DFT results

| Compound | Symmetry | Case | Functional | Remark | ΔHf [eV per atom] | experiment |
|---|---|---|---|---|---|---|
| YSc6AlN8 | #25 | - | PBE | - | -1.72 | - |
| Zr3HfO8 | P-4m2 | - | PBE | doubtful: it includes the strain energy of another functional's geometry | -3.36 | - |
| NiCuSnBi | #156 | - | PBE | - | -0.05 | - |
| Pb3HfSn2O9 | #65 | - | BLYP | - | -1.75 | - |
| HfTaSi4 | #22 | - | LDA | doubtful: it includes the strain energy of another functional's geometry | -0.58 | - |
| AsI3 | #148 | - | PET-OMat-S+D3(BJ) (machine-learned potential) | - | -0.53 | formation enthalpy -13.6 kcal/mol, or -0.147 eV/atom (298 K) |
| YLuO3 | #164 | - | r2SCAN | doubtful: it includes the strain energy of another functional's geometry | -3.93 | - |
| cubic SrRuO3 | - | - | PBE | - | -1.75 | - |
| Hg3PAs | #187 | - | PET-OMAD-S (machine-learned potential) | - | 0.23 | - |
| HfZr2VO8 | Amm2 | - | PBEsol | - | -3.19 | - |
| PbCd3Se2Te2 | #6 | - | LDA | doubtful: it includes the strain energy of another functional's geometry | -0.32 | - |
| NbZrSnS6 | #156 | - | SCAN | doubtful: it includes the strain energy of another functional's geometry | -0.85 | - |
| Ti2NI | #187 | - | PET-OMAD-S (machine-learned potential) | - | -0.74 | - |
| MnPd2Cu | #225 | - | PBEsol | - | -0.16 | - |
| NaLiS2 | P3m1 | - | MACE-MPA-0+D3(BJ) (machine-learned potential) | - | -0.99 | - |
| ScIn2P2As | #187 | - | LDA | doubtful: it includes the strain energy of another functional's geometry | -0.23 | - |
| Ca4PSbO | #63 | Amm2 order with 78% unlike pairs | MACE-MPA-0 (machine-learned potential) | - | -1.67 | - |
| HfVO4 | I-4m2 | - | PBE | doubtful: it includes the strain energy of another functional's geometry | -2.91 | - |
| Ba3ZrHf2O9 | #123 | - | r2SCAN | - | -3.64 | - |
| Ga2NP | P-3m1 | - | PET-OMat-S (machine-learned potential) | - | 0.31 | - |
| NiP3 | Im-3 | - | PBE | - | -0.32 | formation enthalpy -37.7 kcal/mol, or -0.409 eV/atom (298 K) |
| AuAsP2Se7 | #5 | - | PBEsol | - | 0.08 | - |
| Zr2NbSiO8 | #65 | - | MACE-MPA-0 (machine-learned potential) | - | -2.99 | - |
| ZrTaGe2Si2 | #5 | - | vdW-DF-cx | - | -0.48 | - |
| HfTiN2 | #8 | - | SevenNet-0 (machine-learned potential) | - | -1.80 | - |
| CsMn2O3 | #166 | - | PBE+U | - | -1.79 | - |
| Ni3Sn3Sb | #8 | - | vdW-DF-C09 | - | -0.18 | - |
| NiAg2In | #156 | - | PET-OMat-S (machine-learned potential) | - | 0.14 | - |
| VWSe2Te2 | #156 | - | rev-vdW-DF2 | - | -0.39 | - |
| cubic K2PtBr6 | - | - | MACE-MPA-0 (machine-learned potential) | - | -1.16 | formation enthalpy -1040 kJ/mol (single crystal, 298 K) |
| PbBF4I | F-43m | - | PBE | - | -2.20 | - |
| Eu2CuHg8 | #123 | - | PBE+U | - | -0.26 | - |